Simulation summary

At the vdW-DF3-opt2 level, Hg3 S4 Zn1 [Amm2] shows an enthalpy of formation of -0.30 eV per atom.

At the PET-OMat-S (machine-learned potential) level, chromium tetraboride [Immm] shows an enthalpy of formation of -0.28 eV per atom.